Simulation summary

## beta-Si3N4 (space group P63/m), C on N's site next to interstitial H, on the N site with 3 Si neighbours at a mean 1.73 Å, net spin 0 μB at charge +2 and 1 μB at charge +1, in a metastable form at charge +1
DFT-HSE06 results
remark: a lower electronic state was found; one charge is never the lowest (negative U); the pair isn't bound at some charges; such values missed their lab check
relaxation energy (charge +2, from the geometry of charge +1): 1.41 eV
relaxation energy (charge +1, from the geometry of charge +2): 3.32 eV